Simulation summary

NbRu4Al3 [Cmmm] | PET-MAD-S 1.6 (machine-learned potential) | V/N: 14 Å³ per atom
Cu$_{2}$TlBSe$_{4}$ [Ama2] | DFT-PBEsol | V/N: 21 Å³ per atom
MgNbFe2 [Fm-3m] | DFT-PBEsol | V/N: 13 Å³ per atom
Ge$_{5}$Si$_{7}$C$_{4}$ [Pm], at p = 5 GPa | PET-OMAD-S (machine-learned potential) | V/N: 15 Å³ per atom